Computed values

According to r2SCAN-L, hexagonal ZrN (P$\bar{6}$2m) ((0001) plane strained biaxially by +1.2%) has a density of states within about 0.2 eV of the Fermi level of 0.698 states/eV per atom, an energy relative to the unstrained cell of 4.767 meV/atom and a mean in-plane stress, positive in tension of 5.176 GPa. According to PBEsol+SOC, tetragonal Ni$_2$CaP$_2$ (I4/mmm) has a density of states within about 0.2 eV of the Fermi level of 0.440 states/eV per atom. At the GGA-PBEsol level, tetragonal AgAuZrHf (P4mm) shows a density of states within about 0.2 eV of the Fermi level of 0.524 states/eV per atom, a mean Fermi velocity of 4.827 10⁵ m/s, a shear modulus (Hill average) of 61.23 GPa, a Young's modulus (Hill average) of 160.2 GPa, an elastic constant C11 of 186.1 GPa and an elastic constant C12 of 117.5 GPa. At the GGA-PBEsol level, Ti4LiAg (P4/mmm) shows a density of states within about 0.2 eV of the Fermi level of 0.810 states/eV per atom, a shear modulus (Hill average) of 30.06 GPa, a Young's modulus (Hill average) of 77.95 GPa, an elastic constant C11 of 163.9 GPa, an elastic constant C12 of 4.88 GPa and an elastic constant C13 of 42.38 GPa. At the MS-B86bl level, tetragonal AlMn$_4$C (I422) shows a density of states within about 0.2 eV of the Fermi level of 0.880 states/eV per atom. At the rev-vdW-DF2 level, MoCuNi2 (I4/mmm) shows a density of states within about 0.2 eV of the Fermi level of 1.181 states/eV per atom and a mean Fermi velocity of 1.885 10⁵ m/s. According to HSE, hexagonal W$_2$ScB$_6$ (P6/mmm) (remark: doubtful) has a density of states within about 0.2 eV of the Fermi level of 0.308 states/eV per atom. According to r2SCAN+SOC, CaAu2AgZn2 (P-3m1) has a density of states within about 0.2 eV of the Fermi level of 0.332 states/eV per atom.